At the r2SCAN+rVV10 level, ThAlH<sub>2</sub> (Cmcm, No. 63) shows an ω<sub>p</sub>,max of 6.33 eV and a plasma frequency ratio (largest/intermediate) of 1.4. At the DFT-PBEsol level, CaTi<sub>3</sub>Sb<sub>4</sub> (Fmmm, No. 69) shows a mass density of 6.42 g/cc and a N(E<sub>F</sub>) of 0.38 per eV per atom.